Computed values

## Au₂CdSiSe₄ in I-42m
PBE0 results
theoretical E_gap: 1.06 eV

## SmMn₂Ge₂ in I4/mmm
r2SCAN results
remark: doubtful
enthalpy of formation: -0.55 eV per atom